Formula, Case, Functional, Remark, Atoms-in-molecules (AIM) charge on Ru in the ground state [e], "Ru Bader charge (core-hole state, incl. hole charge) [e]", CLS_max − CLS_min for Ru 3d5/2 over like atoms (initial state) [eV]
bare Ru(0001), "surface Ru atom (bonded to 9 Ru, and to Al of the adsorbate; level with the adsorbate-free surface's top heavy atom; one of 2 alike) beside reacted AlCl3 (split into AlCl2 (on Ru) and Cl (on Ru)), coverage 0.99 per nm²", r2SCAN on r2SCAN+rVV10 geometries, other products may be lower, -0.42, -0.64, 0.07